Simulation summary

the gas-phase reaction La(OMe)3 → La(OMe)2 + OMe by a collision-limit estimate on r2SCAN-D4//PBE0-D3(BJ) (remark: not checked against measurements) => upper-limit estimate of log10(k∞ / s⁻¹) at T = 200 °C -28.6, upper-limit estimate of log10(k∞ / s⁻¹) at T = 300 °C -20.4, upper-limit estimate of log10(k∞ / s⁻¹) at T = 400 °C -14.6
gas-phase reaction AlMeCl2 → AlCl2 + Me by a collision-limit estimate on ωB97M-V//PBE0-D3(BJ) (remark: not checked against measurements) => upper-limit estimate of log10(k∞ / s⁻¹) at T = 200 °C -22.1, upper-limit estimate of log10(k∞ / s⁻¹) at T = 300 °C -15.2, upper-limit estimate of log10(k∞ / s⁻¹) at T = 400 °C -10.3
gas-phase reaction [ZnMe(OMe)]2 → 2 ZnMe(OMe) by a collision-limit estimate on r2SCAN-D4//PBE0-D3(BJ) (remark: not checked against measurements) => upper-limit estimate of log10(k∞ / s⁻¹) at T = 200 °C 1.8, upper-limit estimate of log10(k∞ / s⁻¹) at T = 300 °C 4.7, upper-limit estimate of log10(k∞ / s⁻¹) at T = 400 °C 6.8
gas-phase reaction TiBr(OMe)3 → TiBr(OMe)2 + OMe by a collision-limit estimate on ωB97M-V//PBE0-D3(BJ) (remark: not checked against measurements; unsure, as CCSD(T) disagrees) => upper-limit estimate of log10(k∞ / s⁻¹) at T = 200 °C -21.3, upper-limit estimate of log10(k∞ / s⁻¹) at T = 300 °C -14.1, upper-limit estimate of log10(k∞ / s⁻¹) at T = 400 °C -9.1
gas-phase reaction Ti(hmds)(OMe)3 → Ti(OMe)3 + hmds, hmds: bis(trimethylsilyl)amido by a collision-limit estimate on ωB97M-V//PBE0-D3(BJ) (remark: not checked against measurements; unsure, as CCSD(T) disagrees) => upper-limit estimate of log10(k∞ / s⁻¹) at T = 200 °C -17.9, upper-limit estimate of log10(k∞ / s⁻¹) at T = 300 °C -10.9, upper-limit estimate of log10(k∞ / s⁻¹) at T = 400 °C -6.0
gas-phase reaction Ir(C5Me5)(chd) → Ir(chd) + C5Me5, chd: 1,3-cyclohexadiene by a collision-limit estimate on r2SCAN-D4//PBE0-D3(BJ) (remark: not checked against measurements) => upper-limit estimate of log10(k∞ / s⁻¹) at T = 200 °C -32.5, upper-limit estimate of log10(k∞ / s⁻¹) at T = 300 °C -23.2, upper-limit estimate of log10(k∞ / s⁻¹) at T = 400 °C -16.7
gas-phase reaction V(SiMe3)Cl3 → VCl3 + SiMe3 by a collision-limit estimate on CCSD(T)//PBE0-D3(BJ) (remark: not checked against measurements; the program warned about an electronic state) => upper-limit estimate of log10(k∞ / s⁻¹) at T = 200 °C -0.7, upper-limit estimate of log10(k∞ / s⁻¹) at T = 300 °C 2.8, upper-limit estimate of log10(k∞ / s⁻¹) at T = 400 °C 5.3
gas-phase reaction Rh(iPr-amd)3 → Rh(iPr-amd)2 + iPr-amd, iPr-amd: N,N'-diisopropylacetamidinato by a collision-limit estimate on PBE0-D3(BJ) (remark: not checked against measurements) => upper-limit estimate of log10(k∞ / s⁻¹) at T = 300 °C 0.4, upper-limit estimate of log10(k∞ / s⁻¹) at T = 400 °C 3.9
gas-phase reaction Al(GeH3)Cl2 → AlCl2 + GeH3 by a collision-limit estimate on CCSD(T)//PBE0-D3(BJ) (remark: not checked against measurements) => upper-limit estimate of log10(k∞ / s⁻¹) at T = 200 °C -14.4, upper-limit estimate of log10(k∞ / s⁻¹) at T = 300 °C -8.8, upper-limit estimate of log10(k∞ / s⁻¹) at T = 400 °C -4.9
gas-phase reaction IrH(PF3)4 → IrH(PF3)3 + PF3 by a collision-limit estimate on CCSD(T)//PBE0-D3(BJ) (remark: not checked against measurements) => upper-limit estimate of log10(k∞ / s⁻¹) at T = 200 °C 2.4
gas-phase reaction LaCp2(NCO) → LaCp2 + NCO by a collision-limit estimate on CCSD(T)//PBE0-D3(BJ) (remark: not checked against measurements; a large T1 diagnostic) => upper-limit estimate of log10(k∞ / s⁻¹) at T = 200 °C -38.8, upper-limit estimate of log10(k∞ / s⁻¹) at T = 300 °C -28.7, upper-limit estimate of log10(k∞ / s⁻¹) at T = 400 °C -21.7
the gas-phase reaction TaF5(PH3) → TaF5 + PH3 by a collision-limit estimate on PBE0-D3(BJ) (remark: not checked against measurements) => upper-limit estimate of log10(k∞ / s⁻¹) at T = 200 °C 10.7, upper-limit estimate of log10(k∞ / s⁻¹) at T = 300 °C 11.7, upper-limit estimate of log10(k∞ / s⁻¹) at T = 400 °C 12.4
gas-phase reaction Ga(OAc)3 → Ga(OAc)2 + OAc by a collision-limit estimate on CCSD(T)//PBE0-D3(BJ) (remark: not checked against measurements; the program warned about an electronic state) => upper-limit estimate of log10(k∞ / s⁻¹) at T = 200 °C -30.2, upper-limit estimate of log10(k∞ / s⁻¹) at T = 300 °C -21.3, upper-limit estimate of log10(k∞ / s⁻¹) at T = 400 °C -15.1
gas-phase reaction Ni(CO)3(PF3) → Ni(CO)2(PF3) + CO by a collision-limit estimate on ωB97M(2)//PBE0-D3(BJ) (remark: not checked against measurements) => upper-limit estimate of log10(k∞ / s⁻¹) at T = 200 °C -0.2
gas-phase reaction Fe(CO)4(CNMe) → Fe(CO)4 + CNMe, CNMe: methyl isocyanide by a collision-limit estimate on ωB97M-V//PBE0-D3(BJ) (remark: not checked against measurements; unsure, as CCSD(T) disagrees; a ground state's spin is unsure) => upper-limit estimate of log10(k∞ / s⁻¹) at T = 200 °C 2.0
gas-phase reaction LaCp2(tBu) → LaCp2 + tBu by a collision-limit estimate on ωB97M(2)//PBE0-D3(BJ) (remark: not checked against measurements) => upper-limit estimate of log10(k∞ / s⁻¹) at T = 200 °C -4.4, upper-limit estimate of log10(k∞ / s⁻¹) at T = 300 °C 0.0, upper-limit estimate of log10(k∞ / s⁻¹) at T = 400 °C 3.1
gas-phase reaction Cr(iPr-amd)3 → Cr(iPr-amd)2 + iPr-amd, iPr-amd: N,N'-diisopropylacetamidinato by a collision-limit estimate on ωB97M-V//PBE0-D3(BJ) (remark: not checked against measurements) => upper-limit estimate of log10(k∞ / s⁻¹) at T = 400 °C -0.4
gas-phase reaction [Y(SiH3)3]2 → 2 Y(SiH3)3 by a collision-limit estimate on ωB97M(2)//PBE0-D3(BJ) (remark: not checked against measurements) => upper-limit estimate of log10(k∞ / s⁻¹) at T = 200 °C -17.7, upper-limit estimate of log10(k∞ / s⁻¹) at T = 300 °C -10.8, upper-limit estimate of log10(k∞ / s⁻¹) at T = 400 °C -5.9
gas-phase reaction Cr(CO)5(CNMe) → Cr(CO)4(CNMe) + CO, CNMe: methyl isocyanide by a collision-limit estimate on CCSD(T)//PBE0-D3(BJ) (remark: not checked against measurements; the program warned about an electronic state) => upper-limit estimate of log10(k∞ / s⁻¹) at T = 200 °C -0.4, upper-limit estimate of log10(k∞ / s⁻¹) at T = 300 °C 2.9, upper-limit estimate of log10(k∞ / s⁻¹) at T = 400 °C 5.2
the gas-phase reaction TiH(OMe)3 → Ti(OMe)3 + H by a collision-limit estimate on PBE0-D3(BJ) (remark: not checked against measurements) => upper-limit estimate of log10(k∞ / s⁻¹) at T = 200 °C -9.0, upper-limit estimate of log10(k∞ / s⁻¹) at T = 300 °C -4.4, upper-limit estimate of log10(k∞ / s⁻¹) at T = 400 °C -1.2
the gas-phase reaction AlCl2(OAc) → AlCl2 + OAc by a collision-limit estimate on CCSD(T)//PBE0-D3(BJ) (remark: not checked against measurements; the program warned about an electronic state) => upper-limit estimate of log10(k∞ / s⁻¹) at T = 200 °C -44.4, upper-limit estimate of log10(k∞ / s⁻¹) at T = 300 °C -33.2, upper-limit estimate of log10(k∞ / s⁻¹) at T = 400 °C -25.4
the gas-phase reaction Ir(Me-amd)(C2H4)2 → Ir(C2H4)2 + Me-amd, Me-amd: N,N'-dimethylacetamidinato by a collision-limit estimate on CCSD(T)//PBE0-D3(BJ) (remark: not checked against measurements; the program warned about an electronic state) => upper-limit estimate of log10(k∞ / s⁻¹) at T = 200 °C -18.8, upper-limit estimate of log10(k∞ / s⁻¹) at T = 300 °C -12.0, upper-limit estimate of log10(k∞ / s⁻¹) at T = 400 °C -7.2
gas-phase reaction YCp2Br → YCp2 + Br by a collision-limit estimate on ωB97M(2)//PBE0-D3(BJ) (remark: not checked against measurements) => upper-limit estimate of log10(k∞ / s⁻¹) at T = 200 °C -35.6, upper-limit estimate of log10(k∞ / s⁻¹) at T = 300 °C -26.5, upper-limit estimate of log10(k∞ / s⁻¹) at T = 400 °C -20.1
gas-phase reaction [Al(SiH3)3]2 → 2 Al(SiH3)3 by a collision-limit estimate on r2SCAN-D4//PBE0-D3(BJ) (remark: not checked against measurements) => upper-limit estimate of log10(k∞ / s⁻¹) at T = 200 °C 5.4, upper-limit estimate of log10(k∞ / s⁻¹) at T = 300 °C 7.8, upper-limit estimate of log10(k∞ / s⁻¹) at T = 400 °C 9.5